* chlorine substituting for oxygen in amorphous indium gallium zinc oxide (In:Ga:Zn = 1:1:2), nearest neighbors of the original O atom: Ga (1.90 Å), Zn (2.08 Å), In (2.09 Å), Zn (2.25 Å), E$_{F}$ = E$_{C}$, vs. ½Cl$_{2}$ and ½O$_{2}$: r²SCAN (remark: a learned potential made the glass; not checked against measurements; one site in one model; a lower form exists; includes a lasting rearrangement of the glass) defect formation energy, q = +1 1.09 eV